Calculated properties

Crystal  Case  Functional  Remark  ΔEB(Ga 1s, initial state) with respect to the pristine-film Ga average [eV]  Initial-state Ga 1s core-level shift (CLS) from the same atom's binding energy in the pristine structure [eV]
a-InGaO (In:Ga = 1:5)  Ga atom (bonded to 5 O; 3.95 Å from the defect) at an O vacancy holding one H (charge -1; as H on metal; the missing O was bonded to 1 In and 2 Ga; nearest metals Ga at 1.3 Å, Ga at 2.0 Å, In at 2.2 Å, Ga at 3.5 Å and Ga at 3.6 Å)  r2SCAN meta-GGA  not checked against measurements; a learned potential made the glass; metals trap two of the electrons, and in HSE06 such forms are almost never as stable as charge +1; without the cell's charged background, about 0.2 eV higher per unit of positive charge; with the core hole its sign may differ  -0.06  -0.01
amorphous Ga-Zn oxide (Ga:Zn = 1:5)  Ga atom (bonded to 4 O; to 5 O without the defect; 3.40 Å from the defect) at interstitial H (charge +1; as a hydroxyl; nearest metals Zn at 2.6 Å, Zn at 2.6 Å, Zn at 2.7 Å, Zn at 3.1 Å and Ga at 3.4 Å)  r2SCAN meta-GGA  not checked against measurements; a learned potential made the glass; includes a lasting rearrangement of the glass; without the cell's charged background, about 0.2 eV higher per unit of positive charge; with the core hole its sign may differ  0.32  0.17
amorphous Ga-Zn oxide (Ga:Zn = 5:1)  Ga atom (neighbours O at 1.89, 1.90, 1.97 and 2.01 Å; H at 1.62 Å; nearest metal Ga at 2.97 Å; 1.62 Å from the defect) at an O vacancy holding two H (charge 0; as two H on metals; the missing O was bonded to 3 Ga; nearest metals Ga at 1.7 Å, Ga at 1.9 Å, Ga at 2.0 Å, Ga at 3.2 Å and Zn at 3.2 Å)  r2SCAN meta-GGA  not checked against measurements; a learned potential made the glass; includes a lasting rearrangement of the glass; with the core hole its sign may differ  -0.22  -0.08
In-Ga-Zn oxide (amorphous, 3:1:1 metal atomic ratio)  Ga atom (neighbours O at 1.86, 1.88, 1.95, 1.97 and 2.12 Å; nearest metal In at 2.97 Å; 2.2 Å from the defect) at an O vacancy (charge +2; the missing O was bonded to 1 In and 2 Ga; nearest metals Ga at 2.1 Å, Ga at 2.2 Å, In at 2.8 Å, In at 3.4 Å and In at 3.5 Å)  r2SCAN meta-GGA  not checked against measurements; a learned potential made the glass; without the cell's charged background, about 0.2 eV higher per unit of positive charge; with the core hole its sign may differ  0.10  0.42
amorphous form of Ga2O3  Ga atom (bonded to 4 O; 2.96 Å from the defect) at interstitial H (charge -1; as H on metal; nearest metals Ga at 1.6 Å, Ga at 1.9 Å, Ga at 2.9 Å, Ga at 3.0 Å and Ga at 3.4 Å)  r2SCAN meta-GGA  not checked against measurements; a learned potential made the glass; usually not the lowest form at this charge; includes a lasting rearrangement of the glass; without the cell's charged background, about 0.2 eV higher per unit of positive charge; with the core hole its sign may differ  -0.06  -0.23
In-Ga-Zn oxide (amorphous, 1:4:1 metal atomic ratio)  Ga atom (bonded to 4 O; 2.73 Å from the defect) at interstitial H (charge -1; as a hydroxyl; nearest metals In at 2.4 Å, Ga at 2.5 Å, Ga at 2.7 Å, In at 2.8 Å and In at 2.8 Å)  r2SCAN meta-GGA  not checked against measurements; a learned potential made the glass; metals trap two of the electrons, and in HSE06 such forms are almost never as stable as charge +1; includes a lasting rearrangement of the glass; without the cell's charged background, about 0.2 eV higher per unit of positive charge; with the core hole its sign may differ  0.09  0.15
InGaZnO4 quenched into the amorphous state at 3 K ps⁻¹  Ga atom (bonded to 4 O; 2.73 Å from the defect) at an O vacancy holding one H (charge -1; as H on metal; the missing O was bonded to 3 Ga; nearest metals Ga at 1.7 Å, Ga at 2.0 Å, Ga at 2.2 Å, Ga at 3.0 Å and Zn at 3.3 Å)  r2SCAN meta-GGA  not checked against measurements; a learned potential made the glass; metals trap two of the electrons, and in HSE06 such forms are almost never as stable as charge +1; without the cell's charged background, about 0.2 eV higher per unit of positive charge; with the core hole its sign may differ  -0.23  -0.19
a-InGaO (In:Ga = 3:1)  Ga atom (bonded to 4 O; 2.34 Å from the defect) at interstitial H (charge -1; as a hydroxyl; nearest metals Ga at 2.3 Å, In at 2.6 Å, In at 2.8 Å, Ga at 3.0 Å and In at 3.3 Å)  r2SCAN meta-GGA  not checked against measurements; a learned potential made the glass; the structure isn't a minimum in HSE06; it may ionize in a larger cell; metals trap two of the electrons, and in HSE06 such forms are almost never as stable as charge +1; includes a lasting rearrangement of the glass; without the cell's charged background, about 0.2 eV higher per unit of positive charge; with the core hole its sign may differ  -0.03  0.09